Simulation summary

[r2SCAN+rVV10] pseudomorphic Ti on V(100), 3 monolayers (remark: the program warned about an electronic state; the slab's magnetism may be an artefact): E_vac − EF = 4.07 eV, minimum interatomic distance between the first monolayer and substrate V = 2.68 Å, layer-resolved Hirshfeld spin moment per atom of the top layer, absolute value = 0.86 μB, top-layer εd relative to EF = 1.13 eV
[rev-vdW-DF2//r2SCAN+rVV10] initially bare TiN(100), after replacing 1.4 N per nm² by 3 F each, 0.71 nm² slab cell: E_vac − EF = 4.59 eV, work function change relative to the unmodified surface = 1.40 eV
[rev-vdW-DF2] adlayer of ZrCp on Si-terminated ZrSi2(021) (axes c < a < b), slab cell with a surface area of 1.53 nm²: work function for an areal density of 0.7 adsorbates per nm² = 4.57 eV, average QTAIM (Bader) charge per adsorbate at 0.7 nm⁻² = 0.94 e, work function for an areal density of 1.3 adsorbates per nm² = 4.35 eV, average QTAIM (Bader) charge per adsorbate at 1.3 nm⁻² = 0.91 e, work function for an areal density of 2.0 adsorbates per nm² = 4.18 eV, average QTAIM (Bader) charge per adsorbate at 2.0 nm⁻² = 0.87 e
[rev-vdW-DF2] adlayer of atomic Mo on Mo/N-terminated β-Mo2N(001), slab cell with a surface area of 1.08 nm² (remark: lies above a mixture of thinner and denser layers in rev-vdW-DF2): work function for an areal density of 3.7 adsorbates per nm² = 4.33 eV, average QTAIM (Bader) charge per adsorbate at 3.7 nm⁻² = 0.11 e, work function for an areal density of 5.6 adsorbates per nm² = 4.33 eV, average QTAIM (Bader) charge per adsorbate at 5.6 nm⁻² = 0.10 e, work function for an areal density of 13.0 adsorbates per nm² = 4.36 eV, average QTAIM (Bader) charge per adsorbate at 13.0 nm⁻² = 0.10 e
[rev-vdW-DF2] (111) facet of NiSi, Ni/Si-terminated, with adsorbed N(CH₃)₂, slab cell with a surface area of 1.16 nm²: work function for an areal density of 3.5 adsorbates per nm² = 3.69 eV, average QTAIM (Bader) charge per adsorbate at 3.5 nm⁻² = -0.74 e, work function for an areal density of 4.3 adsorbates per nm² = 3.61 eV, average QTAIM (Bader) charge per adsorbate at 4.3 nm⁻² = -0.74 e, work function for an areal density of 5.2 adsorbates per nm² = 3.44 eV, average QTAIM (Bader) charge per adsorbate at 5.2 nm⁻² = -0.74 e
[PBEsol on rescaled r2SCAN geometries] RuAl [Pm-3m], free-standing 0.63 nm thick (110) film, 3 atomic layers, with 7.9 H atoms/nm² adsorbed in an ordered layer on the top face (remark: this method missed its lab check on elements' work functions): mean work function φ (upper and lower surfaces) = 4.87 eV
[RPBE on rescaled r2SCAN geometries] titanium monosilicide (TiSi) [Pnma], free-standing (010) nanofilm (thickness 0.54 nm), 3 monolayers (remark: this method missed its lab check on elements' work functions): electron work function = 3.96 eV
[rev-vdW-DF2] an adlayer of IrCp on Ir(111), 1.03 nm² cell: work function for an areal density of 1.0 adsorbates per nm² = 4.45 eV, average QTAIM (Bader) charge per adsorbate at 1.0 nm⁻² = 0.28 e, work function for an areal density of 1.9 adsorbates per nm² = 4.00 eV, average QTAIM (Bader) charge per adsorbate at 1.9 nm⁻² = 0.17 e, work function for an areal density of 2.9 adsorbates per nm² = 3.67 eV, average QTAIM (Bader) charge per adsorbate at 2.9 nm⁻² = 0.13 e
[PBEsol on rescaled r2SCAN geometries] ruthenium monosilicide (RuSi) [Pm3̄m], free-standing (110) nanofilm (thickness 0.62 nm), 3 monolayers (remark: this method missed its lab check on elements' work functions): electron work function = 4.98 eV
[rev-vdW-DF2] Al(CH₃)* on Ru(101̄5), slab cell with a surface area of 1.35 nm² (remark: at best metastable in rev-vdW-DF2): work function for an areal density of 7.4 adsorbates per nm² = 4.50 eV, average QTAIM (Bader) charge per adsorbate at 7.4 nm⁻² = 1.02 e, work function for an areal density of 10.3 adsorbates per nm² = 4.59 eV, average QTAIM (Bader) charge per adsorbate at 10.3 nm⁻² = 1.08 e
[rev-vdW-DF2//r2SCAN+rVV10] initially bare NiAl(110), after adsorbing 4.3 H per nm², 0.92 nm² cell (remark: r2SCAN+rVV10 missed its lab check on level shifts): E_vac − EF = 4.69 eV, work function change relative to the unmodified surface = -0.20 eV
[rev-vdW-DF2] atomic C adlayer on Si-terminated HfSi(210) (b < c < a), slab cell with a surface area of 1.07 nm² (remark: the surface itself rearranges): work function for an areal density of 0.9 adsorbates per nm² = 4.35 eV, average QTAIM (Bader) charge per adsorbate at 0.9 nm⁻² = -2.12 e, work function for an areal density of 3.7 adsorbates per nm² = 4.43 eV, average QTAIM (Bader) charge per adsorbate at 3.7 nm⁻² = -2.25 e, work function for an areal density of 5.6 adsorbates per nm² = 4.58 eV, average QTAIM (Bader) charge per adsorbate at 5.6 nm⁻² = -2.18 e